Compound; Symmetry; Case; Functional; Result
Pt3Zn5; Pmm2; +1.5% biaxial strain in the (001) plane; optB88-vdW; density of states within about 0.2 eV of the Fermi energy 0.341 states/eV per atom
Y2FeO4; I4/mmm, no. 139; at 4 GPa; PW91; density of states within about 0.2 eV of the Fermi energy 0.350 states/eV per atom
hcp silver; P63/mmc, no. 194; -; WC; "density of states within about 0.2 eV of the Fermi energy 0.285 states/eV per atom; mean magnitude of the group velocity on the Fermi surface 13.39 10⁵ m/s"
tetragonal cesium superoxide; I4/mmm, no. 139; -2.4% biaxial strain in the (001) plane; r2SCAN; "density of states within about 0.2 eV of the Fermi energy 2.178 states/eV per atom; mean magnitude of the group velocity on the Fermi surface 0.925 10⁵ m/s; elastic strain energy 6.382 meV/atom; ⟨σ_∥⟩ (tension positive) -1.687 GPa"
PdPt4Ni3; P4mm; -; LDA; "density of states within about 0.2 eV of the Fermi energy 1.722 states/eV per atom; spin polarization around the Fermi energy -31.94 %; largest on-site spin moment 0.603 μ_B"
WPI; P-6m2, no. 187; -; rev-vdW-DF2; density of states within about 0.2 eV of the Fermi energy 0.662 states/eV per atom
NiSi (nickel monosilicide); Pmmn, no. 59; -; r2SCAN; "density of states within about 0.2 eV of the Fermi energy 0.255 states/eV per atom; mean magnitude of the group velocity on the Fermi surface 6.174 10⁵ m/s"
Ge2SbGaTe5; P3m1, no. 156; +0.75% biaxial strain in the (0001) plane; r2SCAN+rVV10; density of states within about 0.2 eV of the Fermi energy 0.225 states/eV per atom